La3FeC4 [C2/m]
functional: r2SCAN
max. atomic-sphere spin moment ms: 1.17 Bohr magnetons

Fe2LuSi2 [I4/mmm]
functional: r2SCAN
Bader partial charge averaged over Lu sites: 1.64 e
Bader partial charge averaged over Fe sites: 0.03 e
Bader partial charge averaged over Si sites: -0.85 e